Task: estimate the SCAN+rVV10 result for Ti₂Se₃ (R3̄c).
Answer: density of states within about 0.2 eV of the Fermi energy 0.589 states/eV per atom

Task: estimate the r2SCAN result for the (110) surface of Y2SbTe (P4/mmm) (9.2 Å film).
Answer: mean nearest-neighbor separation 3.009 angstrom, film thickness measured between the outermost atomic centers 6.513 angstrom and minimum nearest-neighbour distance 2.918 angstrom

Q: What does HSE06 give for TiW₅Cu₂ (P4̄m2)?
A: The V/N is 14.9 Å3/atom.

Task: estimate the TASK result for Mg₂SeTe (112̄0) (R3̄m) (12.1 Å film).
Answer: conduction band minimum below the vacuum level 2.25 eV

Q: What does HSE12s give for V_Sc⁰ (next to 3 Ga and 4 Si) in Sc₄Ga₃Si (Pmm2) (32-atom cell)?
A: The density of states within about 0.4 eV of the Fermi energy is 0.539 states/eV per atom.

Q: What does PBEsol give for CeAgPb (101̄0) (P6₃mc) (8.4 Å film)?
A: The density of states within about 0.2 eV of the Fermi energy is 3.148 states/eV per atom, the spin polarisation of the electronic states near the Fermi level is 87.02 % and the maximum atom-resolved spin moment is 0.847 Bohr magnetons.

Q: What does PBEsol give for CsH (101̄0) (P6₃/mmc) (14.9 Å film)?
A: The conduction band minimum below the vacuum level is 0.50 eV.

Q: What does EAM (force field) give for Ti3CuAl2 (P2/m)?
A: The wavenumber of the lowest-lying optical phonon at the Brillouin zone centre (negative if imaginary) is 73.81 1/cm.

Task: estimate the HSE06 result for a film, in (001) orientation, of Na₂TiO₃ (about 8 Å thick, with Ag for the outermost Na).
Answer: conduction band minimum below the vacuum level 3.09 eV

Task: estimate the rVV10 result for a free-standing 2D crystal of InSbSSe₂ (P3m1) (2 layers) (remark: doubtful).
Answer: IP 5.15 eV

Q: What does r²SCAN+D3(BJ) give for IrAl₃ (100) (P4₂/mnm) (16.3 Å film)?
A: The work function Φ is 4.56 eV.

Task: estimate the TM result for Sb substituting for Ti in a sheet of HfZrTi2S8 (1 in 6) (remark: doubtful).
Answer: computed largest gap near E_F 0.200 eV

Q: What does r2SCAN give for Fe_Co (site 2 of 3) in WCo₄Al (P3̄m1) (1 in 24)?
A: The density of states within about 0.4 eV of the Fermi energy is 0.919 states/eV per atom, the spin polarisation of the electronic states near the Fermi level is -39.02 %, the M_tot per cell is 41.86 Bohr magnetons and the maximum atom-resolved spin moment is 2.737 Bohr magnetons.

Q: What does PBEsol give for Zr₄AuAg (110) (P4/mmm) (9.2 Å film)?
A: The density of states within about 0.2 eV of the Fermi energy is 1.397 states/eV per atom.

Q: What does MS1 give for P_Ge in thortveitite-type Sc₂Ge₂O₇ (1 in 6) (remark: doubtful: it includes the strain energy of another functional's geometry)?
A: The substitutional energy is 0.31 eV.

Q: What does rVV10 give for Ge₇SbSSe₆Te (P1) (middle pair) (remark: doubtful: the reference from which the result counts may be unsound)?
A: The pair interaction energy E_int (negative values indicate attraction) is -0.140 eV.

Q: What does HSE06 give for Co_Fe in WFe₄Zn (F4̄3m) (1 in 16)?
A: The density of states within about 0.4 eV of the Fermi energy is 0.408 states/eV per atom, the spin polarisation of the electronic states near the Fermi level is 9.33 %, the M_tot per cell is 34.33 Bohr magnetons and the maximum atom-resolved spin moment is 2.872 Bohr magnetons.

Task: estimate the optB86b-vdW result for V_Cr⁰ in ScTaCr₄ (F4̄3m) (24-atom cell).
Answer: density of states within about 0.4 eV of the Fermi energy 0.981 states/eV per atom

Q: What does PBEsol give for Mg₃YCu₃ (P6₃/m) (remark: without LO-TO splitting)?
A: The highest-frequency Γ mode without LO–TO splitting is 288 1/cm.

Q: What does rVV10 give for a free-standing 2D crystal of SbTeBr (P3m1) (1 layer)?
A: The energy of cleavage is 0.38 J/m2.

Q: What does r²SCAN+D3(BJ) give for TcCl3 (C2/m)?
A: The mean interlayer spacing ⟨d⟩ is 5.975 angstrom.

Task: estimate the BLYP result for Pt_Co (next to 4 Co, 4 Ru and 4 Ta) in Ta₂Ru₃Co₃ (P4̄m2) (1 in 12) (remark: doubtful: it includes the strain energy of another functional's geometry).
Answer: substitutional energy -0.78 eV

Task: estimate the HSE06 result for NiCu₃ (112̄0) (P6̄m2) (5.0 Å film) (remark: doubtful: the cells may be in different spin or electronic states, so their differences needn't come from the stated change).
Answer: density of states within about 0.2 eV of the Fermi energy 0.324 states/eV per atom, spin polarisation of the electronic states near the Fermi level 8.77 % and maximum atom-resolved spin moment 1.054 Bohr magnetons

Task: estimate the HISS result for Br_O (site 2 of 3) in WAlO₄ (C2/m) (1 in 24).
Answer: computed E_LUMO − E_HOMO 1.530 eV, M_tot per cell 1 Bohr magnetons and maximum atom-resolved spin moment 0.229 Bohr magnetons

Task: estimate the WC result for SrSeO₃ (Pnma).
Answer: computed largest gap near E_F 4.073 eV and computed E_LUMO − E_HOMO 4.073 eV

Q: What does PBEsol give for Sc2In3N5 (R3m)?
A: The Θ_D (elastic) is 394.7 K.

Q: What does r²SCAN+rVV10 give for RuRhCo2Ni (Cm)?
A: The net spin moment is 1.15 μB per atom.

Q: What does r2SCAN give for Pb substituting for Cu in CuCNS (P63mc) (1 in 8)?
A: The M_tot per cell is 1 Bohr magnetons and the maximum atom-resolved spin moment is 0.173 Bohr magnetons.

Q: What does rMGGAC give for Pb_Ag (site 1 of 3) in Ag₆TaNbTe₈ (P4̄m2) (1 in 12)?
A: The computed largest gap near E_F is 0.964 eV and the computed E_LUMO − E_HOMO is 0.146 eV.

Q: What does PBEsol give for YAgS₂ (P4̄2₁m)?
A: The bulk modulus K is 71 GPa.

Task: estimate the OFR2 result for Pd₃S₄ (Fd3̄m).
Answer: density of states within about 0.4 eV of the Fermi energy 0.445 states/eV per atom

Task: estimate the LDA result for Ni_P (site 3 of 4) in monoclinic ZnP₂ (1 in 16) (remark: doubtful: it includes the strain energy of another functional's geometry).
Answer: substitutional energy 2.24 eV